Calculations on the elementary step cyclo[C(C(CH)(CH2))CH(O)CHC(C)CHCH]* -> cyclo[C(C(C)(CH2))CH(O)CHC(C)CHCH]* + H* on the Ru(0001) surface with rev-vdW-DF2 yield a length of the breaking C-H bond in the transition state of 1.57 Å, a magnitude of the imaginary frequency at the transition state in the rigid-slab approximation of 854 cm⁻¹, a net atomic Bader charges summed over the adsorbate in the transition state of -1.75 e and a ZPVE correction to the forward barrier height of -0.10 eV.